Computed values

1. TiTa2Sb (P42/mmc): r2SCAN+D3(BJ) density of states within about 0.2 eV of the Fermi energy 1.027 states/eV per atom
2. CdZn3Se4 (Pm): vdW-DF2 atomic volume 27.2 Å³ per atom
3. Sr$_{6}$In$_{2}$GaSi$_{3}$ (No. 5): HSE06 ΔH$_{f}$ -0.46 eV per atom
4. Hg5SSe2Te2 (R3m): Stillinger-Weber (force field) (remark: without LO-TO splitting) top zone-centre optical mode 325 cm-1
5. Sc$_{3}$Ru$_{3}$Ge$_{2}$Si (No. 189): MACE-MPA-0 (machine-learned potential) c$_{44}$ 93.00 GPa, Poisson's ratio (Hill) 0.287, v$_{L}$ (polycrystal) 5.994 km/s, polycrystalline transverse sound velocity 3.278 km/s, Debye characteristic temperature from elastic data 431.6 K
6. NbAuAl$_{2}$ (No. 123), (100) plane strained biaxially by -1%: r2SCAN min. optical phonon freq. at Γ (imag. as negative) 87.47 cm-1
7. MgIr$_{2}$Sn$_{2}$ (No. 164), biaxially strained by +1.5% in the (11$\bar{2}$0) plane, cell otherwise fixed: PBEsol (remark: without LO-TO splitting) top zone-centre optical mode 288 cm-1
8. CrB$_{3}$ (No. 166): PET-OMat-S (machine-learned potential) (remark: without LO-TO splitting) top zone-centre optical mode 960 cm-1
9. fcc calcium metal, uniaxially strained by +3% along [111], zero transverse strain: PBEsol density of states within about 0.2 eV of the Fermi energy 1.243 states/eV per atom, mean Fermi velocity ⟨v$_{F}$⟩ 3.717 10⁵ m/s, direction-averaged ω$_{p}$ 4.162 eV, free-carrier plasma energy in the ab plane 4.187 eV, c-axis unscreened plasma energy 4.112 eV, orientation-averaged ρλ product 12.03 10⁻¹⁶ Ω m²
10. CsNaO (No. 129): PBEsol effective mass of electrons 0.32 m0
11. ordered In$_{1.5}$Ga$_{0.5}$O$_{3}$ (No. 146): r2SCAN (remark: without LO-TO splitting) top zone-centre optical mode 632 cm-1
12. Ge$_{5}$HfN$_{8}$ (No. 166): GLLB-SC calculated smallest valence-to-conduction band gap at the same k-point 1.996 eV
13. Z-phase TaCrN (P4/nmm), -1.5% biaxial strain in the (001) plane: r2SCAN (remark: without LO-TO splitting) top zone-centre optical mode 634 cm-1
14. Cs$_{2}$K$_{2}$BeBi$_{2}$ (No. 166): PBEsol (remark: doubtful) low-frequency dielectric constant 9.0
15. SrO2 (Cmcm), +2% biaxial strain in the (001) plane, other dimensions held: DD-RSH-CAM calculated electronic band gap 7.14 eV
16. ScCdPt$_{4}$ (No. 216): mBEEF density of states within about 0.2 eV of the Fermi energy 0.379 states/eV per atom